Sc5AlN6 (C2/m), (100) surface, 13.2 Å film; DFT (PBE) (remark: doubtful: it includes the strain energy of another functional's geometry); surface energy 1.0 J/m²
TaNbC2 (R-3m), (11-20) surface, 6.3 Å film; DFT (PBE); surface energy 3.2 J/m²
GaAl7 (R-3m), (11-20) surface, 6.9 Å film; r2SCAN+D3(BJ)-ATM (remark: doubtful: it includes the strain energy of another functional's geometry); surface energy 1.2 J/m²
(11-20)-oriented ordered Cd0.5Hg0.5Te surface (P3m1), d_slab = 4.6 Å; PET-OMat-S (machine-learned potential); surface energy 0.1 J/m²
AlSb (F-43m), (110) surface, 8.8 Å film; MACE-MPA-0 (machine-learned potential); surface energy 0.5 J/m²
Hf2S (P63/mmc), (10-10) surface, 8.7 Å film; DFT (PBEsol); surface energy 2.2 J/m²
Hg2Zn3S4Se (R3m), (11-20) surface, 5.9 Å film; DFT (PBEsol); surface energy 0.3 J/m²
MnP-type NiSi (Pnma), (100) surface, 7.7 Å film; DFT (PBEsol) (remark: doubtful: it includes the strain energy of another functional's geometry); surface energy 2.6 J/m²
(001)-oriented ReSTe surface (F-43m), d_slab = 10.2 Å; DFT (PBE); surface energy 0.5 J/m²
(11-20)-oriented B2NP surface (R3m), d_slab = 10.1 Å; PET-OMat-S (machine-learned potential); surface energy 0.3 J/m²
(11-20)-oriented ordered Mg0.25Zn0.75O surface (P3m1), d_slab = 8.1 Å; PET-OMat-S+D3(BJ) (machine-learned potential); surface energy 1.3 J/m²
Fe4Ni (C2/m), (100) surface, 17.5 Å film; MEAM (force field); surface energy 2.3 J/m²